monoclinic C4Mo2NbTa (space group Cm, No. 8) | RPA@r2SCAN | E_mix (ref. Ta3NbC4 and NbMo3C4, both Fmm2): -0.682 meV atom⁻¹
monoclinic C8Mo5Nb2Ta (space group Pm, No. 6) | HISS (remark: doubtful: it includes the strain energy of another functional's geometry) | E_mix (ref. Ta3NbC4 and NbMo3C4, both Fmm2): 3.559 meV atom⁻¹